Simulation summary

We ran r2SCAN meta-GGA on CoAg2Cu3 (P-3m1) and found that its density of states within about 0.2 eV of the Fermi level is 0.412 states/eV per atom, its spin polarisation near the Fermi level is -34.77 %, its shear modulus (Hill average) is 43.81 GPa, its Young's modulus (Hill average) is 118.9 GPa, its elastic constant C11 is 227.8 GPa and its elastic constant C12 is 113.1 GPa.